We ran ensemble Monte Carlo (on r²SCAN's valleys corrected by HSE06) on GaAlP2 (space group P-4m2) and found that its drop in electron drift velocity from its peak to its value at twice the peak field at 600 K is 11 %, its maximum of the electron velocity–field curve at 600 K is 0.838 10⁷ cm/s, its field strength at which the electron drift velocity rises to 90% of its maximum (T = 600 K) is 120 kV/cm, its electron mobility parallel to the electric field at 600 K (Monte Carlo) is 93 cm²/(V s), its average carrier energy for electrons at 600 K under a 100 kV/cm applied field is 0.139 eV and its mean electron velocity over the first 50 nm of travel (E = 100 kV/cm, T = 600 K) is 0.68 10⁷ cm/s. We ran ensemble Monte Carlo (on r²SCAN's valleys corrected by HSE06) on zinc-blende aluminum monophosphide and found that its drop in electron drift velocity from its peak to its value at twice the peak field at 600 K is 15 %, its maximum of the electron velocity–field curve at 600 K is 1.099 10⁷ cm/s, its field strength at which the electron drift velocity rises to 90% of its maximum (T = 600 K) is 120 kV/cm, its electron mobility parallel to the electric field at 600 K (Monte Carlo) is 140 cm²/(V s), its average carrier energy for electrons at 600 K under a 100 kV/cm applied field is 0.151 eV and its mean electron velocity over the first 50 nm of travel (E = 100 kV/cm, T = 600 K) is 0.91 10⁷ cm/s.